- LiAlTe2 (I-42d), temperature: 300, mass of: Li, mass: 63.5: Boltzmann equation in r2SCAN, with Li's mass set to 63.5 directionally averaged κL at 300 K from the r2SCAN phonon BTE with one element's mass altered 3.74 W/(m K), maximum directional κL at 300 K from the r2SCAN phonon Boltzmann transport equation with one element's mass modified 4.16 W/(m K), κ_lat along the lowest-conductivity axis (T = 300 K, BTE, r²SCAN, mass of one atomic species changed) 3.53 W/(m K), lattice thermal conductivity anisotropy κ_max/κ_min at 300 K with one element's mass changed (BTE, r2SCAN) 1.18, isotopically pure average lattice thermal conductivity at 300 K (r2SCAN, BTE, one element's mass changed) 3.81 W/(m K), average frequency-normalised phonon broadening at 300 K from Boltzmann transport in r2SCAN with a modified mass for one element 1.22 %
- BeAu2SiTe4 (I-4), temperature: 300, mass of: Au, mass: 107.9: Boltzmann equation in r2SCAN+rVV10, with Au's mass set to 107.9 directionally averaged κL at 300 K from the r2SCAN phonon BTE with one element's mass altered 0.56 W/(m K), maximum directional κL at 300 K from the r2SCAN phonon Boltzmann transport equation with one element's mass modified 0.62 W/(m K), κ_lat along the lowest-conductivity axis (T = 300 K, BTE, r²SCAN, mass of one atomic species changed) 0.45 W/(m K), lattice thermal conductivity anisotropy κ_max/κ_min at 300 K with one element's mass changed (BTE, r2SCAN) 1.37, isotopically pure average lattice thermal conductivity at 300 K (r2SCAN, BTE, one element's mass changed) 0.57 W/(m K), average frequency-normalised phonon broadening at 300 K from Boltzmann transport in r2SCAN with a modified mass for one element 7.84 %
- Zn5SeS4 (I-4), temperature: 300, mass of: Se, mass: 32.1: Boltzmann equation in r2SCAN, with Se's mass set to 32.1 directionally averaged κL at 300 K from the r2SCAN phonon BTE with one element's mass altered 33.01 W/(m K), maximum directional κL at 300 K from the r2SCAN phonon Boltzmann transport equation with one element's mass modified 33.77 W/(m K), κ_lat along the lowest-conductivity axis (T = 300 K, BTE, r²SCAN, mass of one atomic species changed) 31.50 W/(m K), lattice thermal conductivity anisotropy κ_max/κ_min at 300 K with one element's mass changed (BTE, r2SCAN) 1.07, isotopically pure average lattice thermal conductivity at 300 K (r2SCAN, BTE, one element's mass changed) 36.08 W/(m K), average frequency-normalised phonon broadening at 300 K from Boltzmann transport in r2SCAN with a modified mass for one element 1.76 %
- NaGd4S5 (Immm), temperature: 300, mass of: S, mass: 128.0: Boltzmann equation in r2SCAN, with S's mass set to 128 (remark: without scattering by electrons or spins; metallic, and in good metals electrons carry most of the heat; the lattice part leaves out scattering by electrons, so may be too high) directionally averaged κL at 300 K from the r2SCAN phonon BTE with one element's mass altered 11.01 W/(m K), maximum directional κL at 300 K from the r2SCAN phonon Boltzmann transport equation with one element's mass modified 15.27 W/(m K), κ_lat along the lowest-conductivity axis (T = 300 K, BTE, r²SCAN, mass of one atomic species changed) 6.61 W/(m K), lattice thermal conductivity anisotropy κ_max/κ_min at 300 K with one element's mass changed (BTE, r2SCAN) 2.31, isotopically pure average lattice thermal conductivity at 300 K (r2SCAN, BTE, one element's mass changed) 11.27 W/(m K), lattice thermal conductivity along the a axis at 300 K from the Boltzmann transport equation in r2SCAN with the atomic mass of one element changed 11.17 W/(m K)
- BeB2C2 (Pmmn), temperature: 300, mass of: Be, mass: 36.0: Boltzmann equation in r2SCAN, with Be's mass set to 36 directionally averaged κL at 300 K from the r2SCAN phonon BTE with one element's mass altered 51.66 W/(m K), maximum directional κL at 300 K from the r2SCAN phonon Boltzmann transport equation with one element's mass modified 64.27 W/(m K), κ_lat along the lowest-conductivity axis (T = 300 K, BTE, r²SCAN, mass of one atomic species changed) 32.18 W/(m K), lattice thermal conductivity anisotropy κ_max/κ_min at 300 K with one element's mass changed (BTE, r2SCAN) 2.00, isotopically pure average lattice thermal conductivity at 300 K (r2SCAN, BTE, one element's mass changed) 56.80 W/(m K), average frequency-normalised phonon broadening at 300 K from Boltzmann transport in r2SCAN with a modified mass for one element 0.83 %
- KYBeF6 (P21/m), temperature: 300, mass of: K, mass: 9.8: Boltzmann equation in r2SCAN, with K's mass set to 9.8 directionally averaged κL at 300 K from the r2SCAN phonon BTE with one element's mass altered 1.38 W/(m K), maximum directional κL at 300 K from the r2SCAN phonon Boltzmann transport equation with one element's mass modified 1.73 W/(m K), κ_lat along the lowest-conductivity axis (T = 300 K, BTE, r²SCAN, mass of one atomic species changed) 1.07 W/(m K), lattice thermal conductivity anisotropy κ_max/κ_min at 300 K with one element's mass changed (BTE, r2SCAN) 1.62, isotopically pure average lattice thermal conductivity at 300 K (r2SCAN, BTE, one element's mass changed) 1.38 W/(m K), average frequency-normalised phonon broadening at 300 K from Boltzmann transport in r2SCAN with a modified mass for one element 7.19 %
- Mg2SnSiP4 (I-4), temperature: 300, mass of: P, mass: 74.9: Boltzmann equation in r2SCAN, with P's mass set to 74.9 directionally averaged κL at 300 K from the r2SCAN phonon BTE with one element's mass altered 17.49 W/(m K), maximum directional κL at 300 K from the r2SCAN phonon Boltzmann transport equation with one element's mass modified 17.81 W/(m K), κ_lat along the lowest-conductivity axis (T = 300 K, BTE, r²SCAN, mass of one atomic species changed) 17.33 W/(m K), lattice thermal conductivity anisotropy κ_max/κ_min at 300 K with one element's mass changed (BTE, r2SCAN) 1.03, isotopically pure average lattice thermal conductivity at 300 K (r2SCAN, BTE, one element's mass changed) 17.93 W/(m K), average frequency-normalised phonon broadening at 300 K from Boltzmann transport in r2SCAN with a modified mass for one element 0.50 %
- chalcopyrite zinc tin phosphide (I-42d), temperature: 300, mass of: Zn, mass: 112.4: Boltzmann equation in r2SCAN+rVV10, with Zn's mass set to 112.4 directionally averaged κL at 300 K from the r2SCAN phonon BTE with one element's mass altered 31.34 W/(m K), maximum directional κL at 300 K from the r2SCAN phonon Boltzmann transport equation with one element's mass modified 32.44 W/(m K), κ_lat along the lowest-conductivity axis (T = 300 K, BTE, r²SCAN, mass of one atomic species changed) 30.79 W/(m K), lattice thermal conductivity anisotropy κ_max/κ_min at 300 K with one element's mass changed (BTE, r2SCAN) 1.05, isotopically pure average lattice thermal conductivity at 300 K (r2SCAN, BTE, one element's mass changed) 34.96 W/(m K), average frequency-normalised phonon broadening at 300 K from Boltzmann transport in r2SCAN with a modified mass for one element 0.34 %
- BaLa2PtO5 (P4/mbm), temperature: 300, mass of: Ba, mass: 40.0: Boltzmann equation in r2SCAN, with Ba's mass set to 40 directionally averaged κL at 300 K from the r2SCAN phonon BTE with one element's mass altered 2.75 W/(m K), maximum directional κL at 300 K from the r2SCAN phonon Boltzmann transport equation with one element's mass modified 3.16 W/(m K), κ_lat along the lowest-conductivity axis (T = 300 K, BTE, r²SCAN, mass of one atomic species changed) 2.55 W/(m K), lattice thermal conductivity anisotropy κ_max/κ_min at 300 K with one element's mass changed (BTE, r2SCAN) 1.24, isotopically pure average lattice thermal conductivity at 300 K (r2SCAN, BTE, one element's mass changed) 2.76 W/(m K), average frequency-normalised phonon broadening at 300 K from Boltzmann transport in r2SCAN with a modified mass for one element 3.20 %
- pyrochlore Mn2In2O7, temperature: 300, mass of: In, mass: 29.0: Boltzmann equation in r2SCAN, with In's mass set to 29 (remark: without scattering by spins) directionally averaged κL at 300 K from the r2SCAN phonon BTE with one element's mass altered 4.80 W/(m K), maximum directional κL at 300 K from the r2SCAN phonon Boltzmann transport equation with one element's mass modified 4.80 W/(m K), κ_lat along the lowest-conductivity axis (T = 300 K, BTE, r²SCAN, mass of one atomic species changed) 4.80 W/(m K), lattice thermal conductivity anisotropy κ_max/κ_min at 300 K with one element's mass changed (BTE, r2SCAN) 1.00, isotopically pure average lattice thermal conductivity at 300 K (r2SCAN, BTE, one element's mass changed) 4.80 W/(m K), lattice thermal conductivity along the a axis at 300 K from the Boltzmann transport equation in r2SCAN with the atomic mass of one element changed 4.80 W/(m K)
- sulvanite-type copper tantalum selenide, temperature: 300, mass of: Ta, mass: 50.9: Boltzmann equation in r2SCAN+rVV10, with Ta's mass set to 50.9 directionally averaged κL at 300 K from the r2SCAN phonon BTE with one element's mass altered 5.76 W/(m K), maximum directional κL at 300 K from the r2SCAN phonon Boltzmann transport equation with one element's mass modified 5.76 W/(m K), κ_lat along the lowest-conductivity axis (T = 300 K, BTE, r²SCAN, mass of one atomic species changed) 5.76 W/(m K), lattice thermal conductivity anisotropy κ_max/κ_min at 300 K with one element's mass changed (BTE, r2SCAN) 1.00, isotopically pure average lattice thermal conductivity at 300 K (r2SCAN, BTE, one element's mass changed) 5.90 W/(m K), average frequency-normalised phonon broadening at 300 K from Boltzmann transport in r2SCAN with a modified mass for one element 1.23 %
- dolomite CaMg(CO3)2 (R-3), temperature: 300, mass of: Ca, mass: 87.6: Boltzmann equation in r2SCAN, with Ca's mass set to 87.6 directionally averaged κL at 300 K from the r2SCAN phonon BTE with one element's mass altered 5.78 W/(m K), maximum directional κL at 300 K from the r2SCAN phonon Boltzmann transport equation with one element's mass modified 6.17 W/(m K), κ_lat along the lowest-conductivity axis (T = 300 K, BTE, r²SCAN, mass of one atomic species changed) 4.99 W/(m K), lattice thermal conductivity anisotropy κ_max/κ_min at 300 K with one element's mass changed (BTE, r2SCAN) 1.24, isotopically pure average lattice thermal conductivity at 300 K (r2SCAN, BTE, one element's mass changed) 5.83 W/(m K), average frequency-normalised phonon broadening at 300 K from Boltzmann transport in r2SCAN with a modified mass for one element 2.01 %
- hexagonal gadolinium indate, temperature: 300, mass of: In, mass: 27.0: Boltzmann equation in r2SCAN, with In's mass set to 27 (remark: without scattering by spins) directionally averaged κL at 300 K from the r2SCAN phonon BTE with one element's mass altered 11.88 W/(m K), maximum directional κL at 300 K from the r2SCAN phonon Boltzmann transport equation with one element's mass modified 11.96 W/(m K), κ_lat along the lowest-conductivity axis (T = 300 K, BTE, r²SCAN, mass of one atomic species changed) 11.72 W/(m K), lattice thermal conductivity anisotropy κ_max/κ_min at 300 K with one element's mass changed (BTE, r2SCAN) 1.02, isotopically pure average lattice thermal conductivity at 300 K (r2SCAN, BTE, one element's mass changed) 12.03 W/(m K), lattice thermal conductivity along the a axis at 300 K from the Boltzmann transport equation in r2SCAN with the atomic mass of one element changed 11.96 W/(m K)
- palmierite-type barium orthovanadate, temperature: 300, mass of: V, mass: 74.9: Boltzmann equation in r2SCAN, with V's mass set to 74.9 directionally averaged κL at 300 K from the r2SCAN phonon BTE with one element's mass altered 1.01 W/(m K), maximum directional κL at 300 K from the r2SCAN phonon Boltzmann transport equation with one element's mass modified 1.07 W/(m K), κ_lat along the lowest-conductivity axis (T = 300 K, BTE, r²SCAN, mass of one atomic species changed) 0.98 W/(m K), lattice thermal conductivity anisotropy κ_max/κ_min at 300 K with one element's mass changed (BTE, r2SCAN) 1.10, isotopically pure average lattice thermal conductivity at 300 K (r2SCAN, BTE, one element's mass changed) 1.01 W/(m K), average frequency-normalised phonon broadening at 300 K from Boltzmann transport in r2SCAN with a modified mass for one element 7.80 %
- AgZnInS3 (Cm), temperature: 300, mass of: S, mass: 79.0: Boltzmann equation in r2SCAN+rVV10, with S's mass set to 79 directionally averaged κL at 300 K from the r2SCAN phonon BTE with one element's mass altered 1.73 W/(m K), maximum directional κL at 300 K from the r2SCAN phonon Boltzmann transport equation with one element's mass modified 2.19 W/(m K), κ_lat along the lowest-conductivity axis (T = 300 K, BTE, r²SCAN, mass of one atomic species changed) 1.37 W/(m K), lattice thermal conductivity anisotropy κ_max/κ_min at 300 K with one element's mass changed (BTE, r2SCAN) 1.61, isotopically pure average lattice thermal conductivity at 300 K (r2SCAN, BTE, one element's mass changed) 1.74 W/(m K), average frequency-normalised phonon broadening at 300 K from Boltzmann transport in r2SCAN with a modified mass for one element 3.79 %
- CsLiCdTe2 (I-4m2), temperature: 300, mass of: Cs, mass: 39.1: Boltzmann equation in r2SCAN+rVV10, with Cs's mass set to 39.1 directionally averaged κL at 300 K from the r2SCAN phonon BTE with one element's mass altered 1.42 W/(m K), maximum directional κL at 300 K from the r2SCAN phonon Boltzmann transport equation with one element's mass modified 1.72 W/(m K), κ_lat along the lowest-conductivity axis (T = 300 K, BTE, r²SCAN, mass of one atomic species changed) 0.80 W/(m K), lattice thermal conductivity anisotropy κ_max/κ_min at 300 K with one element's mass changed (BTE, r2SCAN) 2.15, isotopically pure average lattice thermal conductivity at 300 K (r2SCAN, BTE, one element's mass changed) 1.44 W/(m K), average frequency-normalised phonon broadening at 300 K from Boltzmann transport in r2SCAN with a modified mass for one element 2.60 %
- zinc-blende aluminum arsenide (F-43m), temperature: 300, mass of: Al, mass: 74.9: Boltzmann equation in r2SCAN, with Al's mass set to 74.9 directionally averaged κL at 300 K from the r2SCAN phonon BTE with one element's mass altered 50.45 W/(m K), maximum directional κL at 300 K from the r2SCAN phonon Boltzmann transport equation with one element's mass modified 50.45 W/(m K), κ_lat along the lowest-conductivity axis (T = 300 K, BTE, r²SCAN, mass of one atomic species changed) 50.45 W/(m K), lattice thermal conductivity anisotropy κ_max/κ_min at 300 K with one element's mass changed (BTE, r2SCAN) 1.00, isotopically pure average lattice thermal conductivity at 300 K (r2SCAN, BTE, one element's mass changed) 50.45 W/(m K), average frequency-normalised phonon broadening at 300 K from Boltzmann transport in r2SCAN with a modified mass for one element 0.40 %
- Ra4OF6 (P42/nmc), temperature: 300, mass of: Ra, mass: 40.1: Boltzmann equation in r2SCAN, with Ra's mass set to 40.1 directionally averaged κL at 300 K from the r2SCAN phonon BTE with one element's mass altered 4.65 W/(m K), maximum directional κL at 300 K from the r2SCAN phonon Boltzmann transport equation with one element's mass modified 4.84 W/(m K), κ_lat along the lowest-conductivity axis (T = 300 K, BTE, r²SCAN, mass of one atomic species changed) 4.26 W/(m K), lattice thermal conductivity anisotropy κ_max/κ_min at 300 K with one element's mass changed (BTE, r2SCAN) 1.14, isotopically pure average lattice thermal conductivity at 300 K (r2SCAN, BTE, one element's mass changed) 4.65 W/(m K), average frequency-normalised phonon broadening at 300 K from Boltzmann transport in r2SCAN with a modified mass for one element 2.58 %
- CuHg2AlS4 (I-4), temperature: 300, mass of: Hg, mass: 65.4: Boltzmann equation in r2SCAN, with Hg's mass set to 65.4 directionally averaged κL at 300 K from the r2SCAN phonon BTE with one element's mass altered 1.53 W/(m K), maximum directional κL at 300 K from the r2SCAN phonon Boltzmann transport equation with one element's mass modified 1.71 W/(m K), κ_lat along the lowest-conductivity axis (T = 300 K, BTE, r²SCAN, mass of one atomic species changed) 1.44 W/(m K), lattice thermal conductivity anisotropy κ_max/κ_min at 300 K with one element's mass changed (BTE, r2SCAN) 1.19, isotopically pure average lattice thermal conductivity at 300 K (r2SCAN, BTE, one element's mass changed) 1.53 W/(m K), average frequency-normalised phonon broadening at 300 K from Boltzmann transport in r2SCAN with a modified mass for one element 5.20 %
- Zn2PN3 (Cmc21), temperature: 300, mass of: P, mass: 92.9: Boltzmann equation in r2SCAN, with P's mass set to 92.9 directionally averaged κL at 300 K from the r2SCAN phonon BTE with one element's mass altered 33.37 W/(m K), maximum directional κL at 300 K from the r2SCAN phonon Boltzmann transport equation with one element's mass modified 37.10 W/(m K), κ_lat along the lowest-conductivity axis (T = 300 K, BTE, r²SCAN, mass of one atomic species changed) 31.07 W/(m K), lattice thermal conductivity anisotropy κ_max/κ_min at 300 K with one element's mass changed (BTE, r2SCAN) 1.19, isotopically pure average lattice thermal conductivity at 300 K (r2SCAN, BTE, one element's mass changed) 34.48 W/(m K), average frequency-normalised phonon broadening at 300 K from Boltzmann transport in r2SCAN with a modified mass for one element 1.20 %
- MgBe2Se3 (Cc), temperature: 300, grain: 20, mass of: Mg, mass: 112.4: Boltzmann equation in r2SCAN, with Mg's mass set to 112.4 directionally averaged κL at 300 K from the r2SCAN phonon BTE with one element's mass altered 9.96 W/(m K), maximum directional κL at 300 K from the r2SCAN phonon Boltzmann transport equation with one element's mass modified 10.18 W/(m K), κ_lat along the lowest-conductivity axis (T = 300 K, BTE, r²SCAN, mass of one atomic species changed) 9.77 W/(m K), lattice thermal conductivity anisotropy κ_max/κ_min at 300 K with one element's mass changed (BTE, r2SCAN) 1.04, isotopically pure average lattice thermal conductivity at 300 K (r2SCAN, BTE, one element's mass changed) 10.62 W/(m K), average frequency-normalised phonon broadening at 300 K from Boltzmann transport in r2SCAN with a modified mass for one element 0.70 %
- thortveitite (Sc2Si2O7) (C2/m), temperature: 300, mass of: Si, mass: 47.9: Boltzmann equation in r2SCAN, with Si's mass set to 47.9 directionally averaged κL at 300 K from the r2SCAN phonon BTE with one element's mass altered 9.37 W/(m K), maximum directional κL at 300 K from the r2SCAN phonon Boltzmann transport equation with one element's mass modified 10.14 W/(m K), κ_lat along the lowest-conductivity axis (T = 300 K, BTE, r²SCAN, mass of one atomic species changed) 8.73 W/(m K), lattice thermal conductivity anisotropy κ_max/κ_min at 300 K with one element's mass changed (BTE, r2SCAN) 1.16, isotopically pure average lattice thermal conductivity at 300 K (r2SCAN, BTE, one element's mass changed) 9.38 W/(m K), average frequency-normalised phonon broadening at 300 K from Boltzmann transport in r2SCAN with a modified mass for one element 1.96 %
- Hg2CdZnS4 (I-42m), temperature: 300, mass of: Hg, mass: 112.4: Boltzmann equation in r2SCAN+rVV10, with Hg's mass set to 112.4 directionally averaged κL at 300 K from the r2SCAN phonon BTE with one element's mass altered 1.12 W/(m K), maximum directional κL at 300 K from the r2SCAN phonon Boltzmann transport equation with one element's mass modified 1.26 W/(m K), κ_lat along the lowest-conductivity axis (T = 300 K, BTE, r²SCAN, mass of one atomic species changed) 0.86 W/(m K), lattice thermal conductivity anisotropy κ_max/κ_min at 300 K with one element's mass changed (BTE, r2SCAN) 1.47, isotopically pure average lattice thermal conductivity at 300 K (r2SCAN, BTE, one element's mass changed) 1.13 W/(m K), average frequency-normalised phonon broadening at 300 K from Boltzmann transport in r2SCAN with a modified mass for one element 3.95 %
- layered lithium niobite, temperature: 300, mass of: Nb, mass: 7.0: Boltzmann equation in r2SCAN, with Nb's mass set to 7 directionally averaged κL at 300 K from the r2SCAN phonon BTE with one element's mass altered 18.56 W/(m K), maximum directional κL at 300 K from the r2SCAN phonon Boltzmann transport equation with one element's mass modified 24.32 W/(m K), κ_lat along the lowest-conductivity axis (T = 300 K, BTE, r²SCAN, mass of one atomic species changed) 7.04 W/(m K), lattice thermal conductivity anisotropy κ_max/κ_min at 300 K with one element's mass changed (BTE, r2SCAN) 3.46, isotopically pure average lattice thermal conductivity at 300 K (r2SCAN, BTE, one element's mass changed) 19.64 W/(m K), average frequency-normalised phonon broadening at 300 K from Boltzmann transport in r2SCAN with a modified mass for one element 1.48 %